According to PBEsol, NaCdAsO4 (space group I-4) (remark: without LO-TO splitting) has a highest Γ-point phonon frequency of 799 cm-1.